Computed values

Q: What does r2SCAN give for Sr incorporated on the Ba sublattice in BaCa3Ir in R-3m (1/7 substitution)?
A: The cell parameter a is 8.030 Å, the unit-cell parameter c is 9.831 Å, the mean dopant-site bond length (CN = 12) is 3.987 Å and the ΔV/V (per-atom volumes) is -0.290 %.

Task: estimate the HSE06 result for a neutral S vacancy (site 3 of 3) in NbW3S3Se5 in Pm (24-atom cell, from the pure elements) (remark: doubtful: it includes the strain energy of another functional's geometry).
Answer: ΔEf 3.62 eV

Task: estimate the HSE06 result for Lu2ZrTiO7 in Imma.
Answer: threshold energy for strong absorption (10 per micrometer) 4.819 eV, 589 nm reflectivity 13.36 %, refractive index at 589 nm 2.152, 589 nm extinction coefficient 0.000, refractive index at 193 nm 2.339 and 193 nm extinction coefficient 0.692

Q: What does HSE06@PBE give for a sheet of S3Sb2?
A: The E_vac − E_VBM is 5.69 eV.

Q: What does r2SCAN+rVV10 give for the GaPSr (1 0 0) surface in Pnma (film 10.8 angstroms in thickness) (remark: doubtful)?
A: The vacuum work function is 3.72 eV.

Q: What does PBEsol give for Hf incorporated on the Ti sublattice (site 1 of 2) in GeO4Ti in Pmmm (1/8 substitution)?
A: The substitution energy E_sub is -0.58 eV.

Task: estimate the r2SCAN result for a neutral missing La atom (next to 4 S, 1 Se and 4 Te) in a sheet of La2SSeTe4 (32-atom host supercell).
Answer: thickness d from the bottommost to the topmost atom 9.254 Å, average outward displacement of the defect's nearest neighbors 0.086 Å and maximum change in position of a host atom 0.200 Å

Q: What does HSE06 give for the Ca3CrN3 (0 0 1) surface in Cmcm (film 12.5 angstroms in thickness) (remark: doubtful)?
A: The net magnetic moment μ is 0.14 μB per atom.